compound & system & functional & remark & Q$_{Bader}$ of O (ground state) [e] & O Bader charge (core-hole state, incl. hole charge) [e] & gain in QTAIM electron population of the adsorbate due to the core hole (exaggerates the charge transfer) \\
\hline
amorphous SiO2 with 4.1 Si-CH3 per nm² & O atom (in CO2; bonded to C, and to Si of the surface) of reacted CO2 (turned into C2H3O2 (with CH3 from the slab, on Si)), coverage 0.69 per nm² & r2SCAN on r2SCAN+rVV10 geometries & one small patch, and a learned potential made the glass; other products may be lower & -1.38 & -0.78 & 0.38 \\